DFT results

Q: What does rev-vdW-DF2//r2SCAN+rVV10 give for MoOCl4 adsorbed on a full inhibitor layer of butanethiol (bound by BuSH → C4H9S* + ½ H2; 6.1 per nm²) on bare W(110) slab (lateral cell area: 1.48 nm²) (remark: not checked against measurements; the adsorbed precursor is ionized, so this holds only at about one per cell)?
A: The molecular adsorption energy (negative if bound) is -1.55 eV.

Task: estimate the rev-vdW-DF2//r2SCAN+rVV10 result for a full inhibitor layer of (dimethylamino)dimethyl(octyl)silane (bound by SiMe2(nOct)(NMe2) + H* → SiC10H23* + C2H7N) on amorphous HfO<sub>2</sub> surface bearing 6.7 OH groups per nm² (1.19 nm² slab cell, inhibitor loading 2.5 molecules/nm²) (remark: r2SCAN+rVV10 missed its lab check on layers' densities and losses; one patch of a glass that a learned potential made; sensitive to the site; this layer may not form).
Answer: average reaction energy per molecule -1.07 eV

Task: estimate the transition-state theory on optB88-vdW//r2SCAN+rVV10 result for the reaction Mo(NtBu)2(NMe2)2 → C12H29MoN4* + H* (by C-H scission; Mo(NtBu)2(NMe2)2 = bis(tert-butylimido)bis(dimethylamido)molybdenum) on bare Cu(111) slab (surface cell area 1.48 nm², p = 10 Pa) (remark: r2SCAN+rVV10 missed its lab check on sticking probabilities).
Answer: log10 of the surface reaction rate constant relative to the adsorbed state, k in s⁻¹, T = 250 °C 4.7, log10 k<sub>r</sub> (reverse reaction, k<sub>r</sub> in s⁻¹) at 250 °C 9.5 and log10 of the reactive sticking coefficient at 250 °C -4.8

Q: What does transition-state theory on r2SCAN+rVV10 give for tetrakis(dimethylamido)hafnium adsorbed on a full inhibitor layer of octylphosphonic acid (bound by OctPO3H2 + OH* → PC8H18O3* + H2O; 4.1 per nm²) on amorphous SiO<sub>2</sub> surface bearing 4.1 OH groups per nm² (lateral cell area: 1.45 nm²) (remark: not checked against measurements; one patch of a glass that a learned potential made; the slab has a lower form; with estimated vibrations)?
A: The Arrhenius E<sub>a</sub> for molecular desorption at 250 °C is 0.69 eV, the log10 of the frequency factor for molecular desorption in s⁻¹ at 250 °C is 19.1, the log10(k<sub>des</sub>/s⁻¹) for molecular desorption at 150 °C is 10.9 and the log10(k<sub>des</sub>/s⁻¹) for molecular desorption at 250 °C is 12.5.

Q: What does optB88-vdW//r2SCAN+rVV10 give for the reaction Ru(EtCp)2 → C14H17Ru* + H* (by C-H scission, on the surface's metal atoms; Ru(EtCp)2 = bis(ethylcyclopentadienyl)ruthenium) at a full inhibitor layer of 2,2,6,6-tetramethyl-3,5-heptanedione (enol) (bound by Hthd → C11H19O2* + ½ H2; 1.7 per nm²), less one molecule per cell, on bare TiN(100) (1.78 nm² cell) (remark: not checked against measurements; other bonds change too)?
A: The reaction energy from the separated reactants to the adsorbed products is -0.33 eV.

Task: estimate the transition-state theory on optB88-vdW//r2SCAN+rVV10 result for the reaction Ru(acac)2(CO)2 → Ru(acac)2(CO)* + CO* (Ru(acac)2(CO)2 = bis(acetylacetonato)dicarbonylruthenium) at a full inhibitor layer of butanethiol (bound by BuSH → C4H9S* + ½ H2; 5.7 per nm²), less one molecule per cell, on bare Ru(0001) slab (surface cell area 1.57 nm², p = 10 Pa) (remark: not checked against measurements; a higher saddle may lie on the way; a product has no bond to the surface, and might desorb; from a constrained structure, not a true saddle; other bonds change too; the inhibitors move aside, over an unknown barrier; with estimated vibrations).
Answer: log10 k<sub>r</sub> (reverse reaction, k<sub>r</sub> in s⁻¹) at 250 °C 9.3

Q: What does transition-state theory on rev-vdW-DF2//r2SCAN+rVV10 give for the reaction SiCl4 → SiCl3* + Cl* on bare Si(100), with buckled dimers (p(2×2)) (1.18 nm² cell, gas at 10 Pa) (remark: this method missed its lab check on sticking probabilities; a lower path may exist; the path was followed in a higher electronic state; the product may have a lower form)?
A: The log10 of the site-normalized net reaction rate in s⁻¹ at 150 °C, with competing channels neglected is 1.2.

Task: estimate the transition-state theory on r2SCAN+rVV10 result for the reaction Mo(NMe2)3* + H2 → MoH(NMe2)2* + HNMe2 (with further changes of bonds) on hydroxylated monoclinic ZrO2(-111), with 4.5 bridging OH per nm², carrying the product of O-H* + Mo(NMe2)4 → O-Mo(NMe2)3* + HNMe2 (1.33 nm² cell, gas at 10 Pa) (remark: not checked against measurements; a barrierless path may exist; the precursor's own reaction is doubtful).
Answer: log10 of the reactive sticking coefficient at 250 °C -10.5

Task: estimate the transition-state theory on HSE06-D3(BJ)//r2SCAN+rVV10 result for the reaction RuCp2 → Ru(C5H5)* + C5H5* (opening one of the surface's Si-N bonds; RuCp2 = bis(cyclopentadienyl)ruthenium) on F/NH-terminated amorphous Si<sub>3</sub>N<sub>4</sub> (4.3 F nm⁻², 4.3 NH nm⁻²) (surface cell area 1.16 nm², p = 10 Pa) (remark: r2SCAN+rVV10 missed its lab check on sticking probabilities; a higher saddle may lie on the way; crowded by its periodic images; its edge-sharing tetrahedra may be unusually reactive; one patch of a glass that a learned potential made; the saddle covers only part of the step; the slab has a lower form; with estimated vibrations).
Answer: log10 of the surface reaction rate constant relative to the adsorbed state, k in s⁻¹, T = 250 °C -15.3